Computed values

r2SCAN+U predicts that Mg14MnVO16 in Pmmm has a Vzz at the Mn nucleus of 1.77 ×10²¹ V/m², an EFG asymmetry parameter η at the Mn site of 0.67, a magnitude of the Mn quadrupole coupling constant of 14.2 MHz, a highest NQR transition frequency for Mn of 3.95 MHz, a Vzz at the V nucleus of 1.41 ×10²¹ V/m² and an EFG asymmetry parameter η at the V site of 0.77.
r2SCAN gives Sr2AgAu6Ga in C2/m a Vzz at the Ga nucleus of -6.20 ×10²¹ V/m², an EFG asymmetry parameter η at the Ga site of 0.21, a magnitude of the Ga quadrupole coupling constant of 25.6 MHz and a highest NQR transition frequency for Ga of 12.9 MHz.